1. O-vacancy defect near the interface of an amorphous HfO2 film on amorphous In3GaZn2O8, site in the amorphous In3GaZn2O8 film, 1.7 Å off interface 1, bonds to 1 gallium, 2 indium and 1 zinc: hybrid DFT (HSE06) (remark: one site in one model; a metastable level; the glass itself may hold the carrier; a nearby site is lower; a lower state of another sort isn't counted; a lower structure may be missing; this method missed its lab check; includes rebonding) unrelaxed trap level (+1 → +2, initial-state geometry) above the valence band top of amorphous In3GaZn2O8 0.33 eV, Franck-Condon shift in the final state of the +1 → +2 charge transition 1.91 eV, mass-weighted distortion ΔQ (+2/+1) 12.6 amu^½ Å